We ran HSE on the (10-10) face of Co2AlSi2 [#164] (13.5 Å thick film) and found that its average DOS within approximately ±0.2 eV of the Fermi level is 0.264 states/eV per atom.